Calculated properties

CrFeMn2N (P4/mmm) was studied in r2SCAN, where its site moments (Cr) equals -2.35 μB, its site moments (Mn) equals 2.99 μB and its site moments (Fe) equals 2.90 μB.
CrO6RhSb (P4_2nm) was studied in r²SCAN+U, where its field gradient Vzz (Cr) equals 1.36 ×10²¹ V/m², its field gradient's asymmetry (Cr) equals 0.54, its quadrupole coupling size (Cr) equals 4.93 MHz, its highest NQR line (Cr) equals 2.58 MHz, its field gradient Vzz (Rh) equals -10.9 ×10²¹ V/m² and its field gradient's asymmetry (Rh) equals 0.23.